Zn2STe (I-42d); DFT (r2SCAN); volume: 23.7 A^3/atom
Ru7Pt (Fmm2); GFN1-xTB (tight binding) (remark: without LO-TO splitting); maximum zone-center phonon frequency (no LO-TO splitting): 186 cm^-1
AlInBaF₆ (P312); PET-MAD-S 1.6 (machine-learned potential) (remark: doubtful: the cell is unstable against strain in DFT); second-order elastic constant C11: 32.89 GPa; second-order elastic constant C12: 102.4 GPa; second-order elastic constant C13: 15.29 GPa; second-order elastic constant C33: 39.66 GPa; second-order elastic constant C44: 12.48 GPa
AlIn₃O₆ (R3), at 9 GPa; mBJ; electron effective mass: 0.32 m0
SnSr₂S₃ (C2/m); PBEsol+D3 (remark: doubtful: it includes the strain energy of another functional's geometry); E_form: -1.81 eV per atom
MoCl₃ (molybdenum(III) chloride) (Pm3̄m), at 1 GPa; DFT (r2SCAN) (remark: doubtful); extinction coefficient κ (λ = 193 nm): 1.535
InTi₂Te₄ (P2/m); optB88-vdW (remark: doubtful: it includes the strain energy of another functional's geometry); E_form: -0.60 eV per atom
cinnabar (mercuric sulfide) (P3₂21), +1.5% biaxial strain in the (11-20) plane; rev-vdW-DF2; energy relative to the unstrained structure: 1.491 meV atom⁻¹; average in-plane stress (tensile positive): 0.633 GPa